Calculated properties

* third transition state in the aqueous cleavage of the Si-B bond of SiF3-BH3⁻ (a cluster model of boron-doped silicon) by HF, 3 further explicit waters, etchant at 1 mol/L, associative path; at this point: Si-B breaks: ωB97M-V/SMD//B3LYP-D4 WBI(Si–B_leaving) 0.19, partial charge on the central Si from IAO population analysis 2.05 e, net atomic charge of the leaving B from IAO population analysis -0.34 e
* first transition state in the aqueous cleavage of the Si-B bond of SiF3-BH3⁻ (a cluster model of boron-doped silicon) by HF2⁻, 3 further explicit waters, etchant at 1 mol/L, associative path; at this point: Si-F forms and H transfer: ωB97M-V/SMD//B3LYP-D4 (remark: continuum solvation is poor at so high a charge) WBI(Si–B_leaving) 0.98, partial charge on the central Si from IAO population analysis 1.72 e, net atomic charge of the leaving B from IAO population analysis -0.84 e, Wiberg bond order (WBO) of the forming silicon–fluorine bond 0.24